[r²SCAN] α-alumina, Al-site P (P_{Al}), charge +2: distance from P to O (the 3 nearest O) = 1.68 Å, stretching force constant between P and O (the 3 nearest O) = 8.2 eV/Å², distance from P to O (the 4th to 6th nearest O) = 1.81 Å, stretching force constant between P and O (the 4th to 6th nearest O) = 0.3 eV/Å²
[PBEsol] rhombohedral ZnInGaO4 (indium gallium zinc oxide) in R3m, O-site P (P_{O}), ordered model, (3 Ga + 1 Zn)-coordinated O site, charge +1, P relaxed off the site (remark: its small supercell probably lowers the symmetry): distance from P to O (the nearest O among the neighbors of P and of its starting site) = 1.67 Å, stretching force constant between P and O (the nearest O among the neighbors of P and of its starting site) = 18.1 eV/Å², distance from P to Ga (the nearest Ga among the neighbors of P and of its starting site) = 2.15 Å, stretching force constant between P and Ga (the nearest Ga among the neighbors of P and of its starting site) = 16.2 eV/Å², distance from P to Ga (the 2nd to 3rd nearest Ga among the neighbors of P and of its starting site) = 2.27 Å, stretching force constant between P and Ga (the 2nd to 3rd nearest Ga among the neighbors of P and of its starting site) = 9.8 eV/Å²